DFT results

At the harmonic transition-state theory on RPBE//rev-vdW-DF2 level, SiH3N(CH3)2* dissociating to N(CH3)2* + SiH3* on Co/Si-terminated CoSi(100) carrying 0.6 preadsorbed iPr-dad per square nanometre (1.56 nm² cell, iPr-dad: 1,4-diisopropyl-1,4-diazabutadiene) (remark: only an estimate, as no saddle converged; may be too fast, as any rise to the separated fragments isn't counted) shows a log₁₀ of the reaction probability per gas-surface collision at 300 °C, without blocking by the layer of -7.1.

At the DFT (r2SCAN) level, K solute in PtAl2 (Fm-3m) (chemical-potential range limited by precipitation of the pure elements or by vacancies forming spontaneously, without other compounds as competing phases) (remark: this method missed its lab check; this route is in doubt) shows an equilibrium activation energy for diffusion by the Al vacancy mechanism, relative to its most stable site (Pt-rich limit) of 1.15 eV and an equilibrium Ea for Al-vacancy-assisted diffusion from the ground-state site, Al-rich of 3.80 eV.

At the r2SCAN+rVV10 level, the reaction B(C2H5)3(g) → B(C2H5)2* + C2H5* (dissociative adsorption; B(C2H5)2 goes to the N rest atom and C2H5 to the Al adatom) at an adatom and the nearest rest atom (bare Al and bare N) on 2×2 Al adatom structure of clean AlN(000-1) (in-plane supercell area 1.00 nm²) shows a B–N distance for the bond formed in the reaction, in the product of 1.46 Å and a C–Al distance for the bond formed in the reaction, in the product of 1.96 Å.

At the hybrid DFT (HSE06) level, a gold substitutional paired with an interstitial chromium atom (Au_{Si}–Cr_{i}) in diamond cubic Si (charge -1, spin 2, about Cs symmetry, nucleus: Si with 3 Si at 2.34 to 2.36 Å, 1 Au at 2.48 Å and 1 Cr at 2.68 Å, 2.68 Å from the atom with the most spin, mean of 2 alike) (remark: sensitive to the k-mesh; the isotropic part lacks core polarization) shows a weakest principal silicon-29 hyperfine coupling of 28.8 MHz, an intermediate-magnitude principal value of the ²⁹Si hyperfine tensor of 30.7 MHz and a ²⁹Si principal hyperfine coupling constant of largest magnitude of 41.6 MHz.

According to PBEsol on HSE06 geometries, a substitutional iron impurity at the gallium site paired with a substitutional lithium impurity at the gallium site (Fe_{Ga}–Li_{Ga}) in monoclinic Ga2O3 (charge -2, spin 5/2, on the Ga site with 6 O at a mean 2.00 Å and the Ga site with 6 O at a mean 2.00 Å, about C1 symmetry, nucleus: O with 1 Ga at 1.79 Å, 1 Fe at 1.86 Å and 1 Li at 2.06 Å, 1.86 Å from the atom with the most spin) has a ¹⁷O isotropic hyperfine coupling constant of -14.4 MHz, an anisotropic part b of the ¹⁷O hyperfine interaction (A∥ = a_iso + 2b) of -1.54 MHz, a nuclear quadrupole coupling constant of ¹⁷O of -3.82 MHz and a Voronoi spin population of the atom of 0.283 electrons.

According to DFT-PBEsol, perovskite CaTiO3 with 2 Er for Ti and 1 O vacancy in 8 formula units (lowest arrangement found, stress-free, space group P1, pseudocubic axes a ≤ b ≤ c, single domain at 0 K and fixed strain) (remark: the same calculation in r2SCAN+rVV10 missed its lab check; the cell is polar, so this may be a frozen ferroelectric's response; r2SCAN+rVV10 overestimates undoped CaTiO3's permittivity) has a ΔD/(ε0 ΔE) along a between E = ±1 MV/cm of 54.2, a change in a-axis polarization from 0 to 1 MV/cm for the field polarity with the smaller response of 4.28 μC/cm², an energy storage density (ESD) at 1 MV/cm in the stiffer of the ±a directions of 2.20 J/cm³, a change in a-axis polarization from 0 to 1 MV/cm for the field polarity with the larger response of 5.14 μC/cm² and a dielectric energy density under 1 MV/cm applied in the more polarizable sense along a of 2.85 J/cm³.

At the RPBE on r2SCAN geometries level, an interstitial chromium atom (Cr_{i}) in Ta (P4_2/mnm) (remark: not checked against measurements) shows a Cr defect formation energy (reference: elemental bulk Cr) of 2.46 eV.

According to RPBE, Cu on a Ni site at the Σ5 (210)[001] symmetric tilt grain boundary of CaF2-type NiSi2 (1.30 nm² per solute atom) (remark: not checked against measurements; the fracture surfaces are metastable; the cut leaves faces that lie above the crystal's plain ones) has a Rice-Wang change in cleavage work per impurity atom (negative when embrittling), impurity at its minimum-energy site on either cleaved surface of -0.53 eV.